Simulation summary

With PBEsol, we obtain for BiBaRb (#194) a bulk modulus of 22 GPa.

Calculations on HfV3B8 (P6/mmm) with HSE06 yield a density of states within about 0.4 eV of the Fermi level of 0.267 states/eV per atom.

With HSE06, we obtain for Sn3BaO4 (#190) a volume of 19.5 Å³/atom.

With PBEsol, we obtain for Ir3Mg (#44) a density of states within about 0.4 eV of the Fermi level of 0.550 states/eV per atom.

With LDA, we obtain for SrOsRuO6 (P312) a formation energy of -1.80 eV/atom.

Calculations on ordered Hf0.8Zr0.2 (#87) with PBEsol yield a resistivity times mean free path, ρλ (in the basal plane) of 7.339 10⁻¹⁶ Ω m², a resistivity times mean free path, ρλ (along c) of 7.103 10⁻¹⁶ Ω m², a Poisson's ratio (Hill average) of 0.318, a longitudinal speed of sound in a polycrystal of 3.634 km/s, a transverse speed of sound in a polycrystal of 1.877 km/s and an elastic Debye temperature of 224.3 K.

Calculations on Hf4GeC2P (#187) with r²SCAN yield a lattice constant a of 3.362 Å, a lattice constant c of 12.68 Å, a density of 11.26 g/cm³ and a mean distance to the nearest neighbour of 2.411 Å.

Calculations on stannite Cu2HgSnSe4 (I-42m) (+3% shear strain between [001] and [110]) with PBEsol yield an energy relative to the unstrained cell of 2.039 meV/atom and a shear stress of 0.893 GPa.